Formula	Symmetry	Case	Theory	Result
Ni8CdZn2Si13 (nickel cadmium zinc silicide)	F-43m	-	r²SCAN	density 5.55 g/cm³; cohesive energy 4.54 eV/atom; states at Fermi level 0.23 per eV per atom
(001)-oriented CeTe2O6 surface	P21/c	-	r²SCAN	surface energy 0.5 J/m2
Ni3Be intermetallic	I4/mmm	(112) surface plane, slab: large	RPBE	adsorption energy of C by RPBE 2.13 eV; adsorption energy of O by RPBE -0.24 eV; adsorption energy of C less that of O by RPBE 2.37 eV
Zn2TiGeN4	I-4	-	r²SCAN	formation energy -0.7 eV/atom